Computed values

Formula  Space group  Case  Method  Remark  Result
rutile TiO2 with 1 Mg for Ti and 1 O vacancy in 8 formula units  -  lowest arrangement found, (110) film clamped to the lattice of IrO2, space group Cm, the ideal rutile cell's axes a ≤ b  r2SCAN+rVV10  not checked against measurements; functionals disagree on whether it's polar; for one orientation of the dopants; undoped rutile TiO2 comes out much too soft; includes local shifts around the defects  mean polar displacement of Ti along a 0.008 Å; mean polar displacement of Ti along b 0.008 Å; mean polar displacement of Ti along c 0.185 Å
H/Si(001)-(2×1) (fully covered apart from the reacting sites)  -  band of the umbrella of GeH3 bonded to Ge (2 modes per cell) at the reacting site after the step Ge2H6(g) → GeH3* + GeH3* (at neighbouring atoms of two dimers in one row (bare Ge and bare Ge)), cell area 2.4 nm²  rev-vdW-DF2  the product may have lower forms  harmonic wavenumber (intensity-weighted mean) 751 cm-1
bare TiN(100) slab  -  reaction SiPh(OMe)3 → C9H13O3Si* + H* (by C-H scission, with the H going to the surface's N; SiPh(OMe)3 = trimethoxy(phenyl)silane), in-plane cell area 1.16 nm², pressure of the gas 10 Pa  transition-state theory on optB88-vdW//r2SCAN+rVV10  r2SCAN+rVV10 missed its lab check on sticking probabilities; crowded by its periodic images; with estimated vibrations  log10 of the rate constant of the reaction from the adsorbed state in s⁻¹ (250 °C) 0.9
intact O<sub>2</sub> molecule in the interstitial space of amorphous In–Ga–Zn oxide (In/Ga/Zn = 10/1/1)  -  adjacent to a void, where the 0 charge state is a spin-triplet O<sub>2</sub> molecule with one O coordinated to Zn at 2.49 Å and the other to no cation  r2SCAN  a learned potential made the glass; not checked against measurements, and a related check on crystals missed; one site in one model; includes a lasting rearrangement of the glass  effective correlation energy U -0.47 eV
amorphous In-Zn-O with In:Zn = 1:1  -  In atom (neighbours O at 2.10, 2.11, 2.13, 2.32 and 2.53 Å; nearest metal Zn at 3.10 Å; 2.11 Å from the defect) at an O vacancy (charge +1; the missing O was bonded to 1 In and 2 Zn; nearest metals Zn at 1.7 Å, Zn at 1.9 Å, In at 2.1 Å, Zn at 3.4 Å and Zn at 3.5 Å)  r2SCAN  a learned potential made the glass; this form is never the stable one in HSE06  net s spin on the atom (in its PAW sphere) 0.010 electrons; net p spin on the atom (in its PAW sphere) 0.020 electrons; net d spin on the atom (in its PAW sphere) 0.008 electrons
InGaZnO<sub>4</sub> with an amorphous structure  -  O atom (neighbours Ga at 1.88 Å (which has 4 O), Zn at 2.06 Å (6 O), Ga at 2.15 Å (5 O), In at 2.18 Å (5 O)), non-defective cell, melt-quench realization 7, spectrum broadened by 1 eV, photon energies calibrated using the experimental ZnO peak  r2SCAN with a full core hole  not checked against measurements; a learned potential made the glass  peak cross-section of the O K-edge absorption (1st of 3 peaks) 1.04 Mb; peak cross-section of the O K-edge absorption (2nd of 3 peaks) 0.71 Mb; peak cross-section of the O K-edge absorption (3rd of 3 peaks) 0.70 Mb
MoOCl<sub>4</sub> + Si<sub>2</sub>Cl<sub>6</sub> → MoO(SiCl<sub>3</sub>)Cl<sub>3</sub> + SiCl<sub>4</sub> (silylation, gas phase)  -  -  transition-state theory with Eckart tunneling on PW6B95-D3(BJ)//ωB97X-D3(BJ)  not checked against measurements  log10 of the rate constant in cm³ molecule⁻¹ s⁻¹ (100 °C, high-pressure limit) -39.4; log10 of the rate constant in cm³ molecule⁻¹ s⁻¹ (200 °C, high-pressure limit) -34.4; log10 of the rate constant in cm³ molecule⁻¹ s⁻¹ (300 °C, high-pressure limit) -31.1; log10 of the rate constant in cm³ molecule⁻¹ s⁻¹ (400 °C, high-pressure limit) -28.8
Si<sub>2</sub>H<sub>6</sub> adsorbed on Mo(110) with a precoverage of 4.5 N(CH<sub>3</sub>)<sub>2</sub> nm⁻²  -  surface cell area 1.12 nm²  rev-vdW-DF2  this method missed its lab check on clean surfaces; it may split as it lands  adsorption energy (negative if bound) -0.32 eV
an isolated pair of neutral Ca and Zn atoms  -  lowest electronic state found, head-on collision, by centre-of-mass energy  scalar-relativistic MP2  not checked against measurements  distance of closest approach (at 1 eV) 2.505 Å; distance of closest approach (at 3 eV) 2.119 Å; distance of closest approach (at 100 eV) 0.969 Å; distance of closest approach (at 300 eV) 0.722 Å; distance of closest approach (at 1000 eV) 0.517 Å
SiHCl* → SiH* + Cl* on Rh(111)  -  -  harmonic transition-state theory on rev-vdW-DF2  this method missed its lab check on barriers  log10 of the forward rate constant in s⁻¹ (200 °C) 11.8; log10 of the forward rate constant in s⁻¹ (300 °C) 11.9; log10 of the forward rate constant in s⁻¹ (400 °C) 12.1; log10 of the backward rate constant in s⁻¹ (300 °C, per site at unit coverages) 8.0
vasilite (Pd<sub>16</sub>S<sub>7</sub>)  -  r²SCAN geometry  HSE06  -  product ρλ of resistivity and mean free path (constant mean free path) 30.3 ×10⁻¹⁶ Ω m²
α-quartz SiO2  P3221  As on Si's site next to interstitial O, charge 0, spin 1/2, about C1 symmetry, nucleus: O with 1 Si at 1.62 Å and 1 As at 1.78 Å, 2.2 Å from the atom with the most spin  r2SCAN on HSE06 geometries  -  quadrupole coupling eQVzz/h of ¹⁷O -6.01 MHz; net spin on the atom (in its Voronoi cell) 0.181 electrons
the reaction SiIN(C(CH3)(NCH(CH3)2))(CH(CH3)2)* → iPr-amd* + SiI* on Si-terminated NiSi2(111)  -  iPr-amd: N,N'-diisopropylacetamidinate  harmonic transition-state theory on r2SCAN+rVV10//rev-vdW-DF2  the same calculation in rev-vdW-DF2 missed its lab check on barriers; the surface itself rearranges; a lower path, on which other bonds change too, may exist  log10 of the forward rate constant in s⁻¹ (200 °C) 0.5; log10 of the forward rate constant in s⁻¹ (300 °C) 2.7; log10 of the forward rate constant in s⁻¹ (400 °C) 4.3; log10 of the backward rate constant in s⁻¹ (300 °C, per site at unit coverages) 1.1
amorphous In-Ga-Zn oxide (In:Ga:Zn = 1:1:2)  -  O atom (bonded to 1 In, 1 Ga and 1 Zn; 3.35 Å from the defect) at an O vacancy holding two H (charge +2; as one H on metal and a hydroxyl; the missing O was bonded to 1 In and 3 Zn; nearest metals Zn at 2.0 Å, Zn at 2.0 Å, In at 2.1 Å, Zn at 2.4 Å and Zn at 3.6 Å)  HSE06 on r2SCAN geometries  such values missed their lab check; a learned potential made the glass  quadrupole coupling C_Q of ¹⁷O 5.68 MHz
LaScO<sub>3</sub> perovskite  -  (001)-oriented film under -2% biaxial strain, space group P21/m  r2SCAN+rVV10  not checked against measurements  share of O in the valence band edge 0.96; share of Sc in the conduction band edge 0.58; share of La in the conduction band edge 0.37
gas-phase dissociative electron attachment e⁻ + Si(CH2tBu)Cl3 → SiCl3⁻ + CH2tBu  -  -  r2SCAN-D4//ωB97X-D3(BJ)  not checked against measurements  thermochemical threshold energy at 0 K 0.80 eV
the reaction cyclo[CH(SiI3)CHCHCHCH]* → (Cp)* + SiI3* on Si-terminated C49-TiSi2(021) (axes a < c < b)  -  -  harmonic transition-state theory on optB88-vdW//rev-vdW-DF2  the same calculation in rev-vdW-DF2 missed its lab check on barriers; the surface itself rearranges; an adsorbate has partly split  log10 of the backward rate constant in s⁻¹ (300 °C, per site at unit coverages) -0.5
interstitial H in amorphous In-Ga-Zn oxide (In:Ga:Zn = 1:1:4)  -  156-atom sample no. 1  r2SCAN + transition-state theory  a learned potential made the glass; the activation energy is too high, to judge by measurements  log10 of the defect's diffusivity in cm²/s (charge +1, at 100 °C) -15.8; log10 of the defect's diffusivity in cm²/s (charge +1, at 200 °C) -12.8; log10 of the defect's diffusivity in cm²/s (charge +1, at 300 °C) -10.7; log10 of the defect's diffusivity in cm²/s (charge +1, at 400 °C) -9.3
beta-NiZrH  Cmcm, No. 63  DFT-r2SCAN optimised structure, a<sub>0</sub> < c<sub>0</sub> < b<sub>0</sub>  LAK  -  ballistic conductance per area (across the (001) plane) 0.769 ×10¹⁵ S/m²; ballistic conductance per area (across the (100) plane) 0.917 ×10¹⁵ S/m²; ballistic conductance per area (across the (010) plane) 0.354 ×10¹⁵ S/m²; ballistic conductance per area (across the (110) plane) 0.879 ×10¹⁵ S/m²; ballistic conductance per area (across the (101) plane) 0.855 ×10¹⁵ S/m²; ballistic conductance per area (across the (011) plane) 0.731 ×10¹⁵ S/m²
monoclinic HfO<sub>2</sub>  -  diffusion of the Si<sub>Hf</sub>-V<sub>Hf</sub> complex, path: the lowest for long-range travel along one line, charge -4  r2SCAN  a rival form or path lies close; it may have changed its form; not checked against measurements  migration barrier at -2% biaxial strain in the (001) plane 4.452 eV
amorphous In-Ga-Zn-O (In:Ga:Zn = 2:3:1)  -  Ga atom (bonded to 4 O; 3.15 Å from the defect) at interstitial H (charge -1; as H on metal; nearest metals Zn at 1.6 Å, Ga at 2.6 Å, Ga at 2.7 Å, Ga at 3.1 Å and Ga at 3.1 Å)  LAK on r2SCAN geometries  such values missed their lab check; a learned potential made the glass; usually not the lowest form at this charge  quadrupole coupling C_Q of ⁷¹Ga -18.8 MHz
CCHO + O → CCO + OH reaction with all species adsorbed on Ru(10-15)  -  -  RPBE//rev-vdW-DF2  -  activation barrier from the separately adsorbed reactants 2.22 eV
bare CoSi<sub>2</sub>(111) slab whose topmost trilayer is Si–Co–Si  -  intact adsorbed CO2, adsorbed at a surface density of 0.91 × 10¹⁴ per cm²  r2SCAN on r2SCAN+rVV10 geometries  -  work function with the adsorbate 5.39 eV
alpha-Si<sub>3</sub>N<sub>4</sub>  -  Fe interstitial defect  DD-RSH-CAM  a lower state may be missing; this method missed its lab check on levels  zero phonon line (electron capture at charge +2) 3.80 eV; relaxation energy (electron capture at charge +2) 0.69 eV; mean phonon energy (electron capture at charge +2) 81 meV; classical barrier to nonradiative capture (electron capture at charge +2) 3.50 eV; emission peak if radiative (electron capture at charge +2) 3.11 eV; emission width at 300 K (electron capture at charge +2) 0.58 eV